Simulation summary

Q: What does rev-vdW-DF2 give for Ru(CH3C(CH2)C(CH2)CH2)(CO)3/Ru(10-15) (remark: some starts fell apart, so it may be short-lived)?
A: The nearest-neighbour distance from adsorbate Ru to surface Ru is 2.67 angstrom, the shortest C–Ru bond length between adsorbate and surface is 2.05 angstrom, the shortest O–Ru bond length between adsorbate and surface is 2.35 angstrom, the maximum Ru–C bond distance in the adsorbate is 2.21 angstrom, the length of the longest C-C bond within the adsorbed species is 1.51 angstrom and the maximum C–O bond distance in the adsorbate is 1.26 angstrom.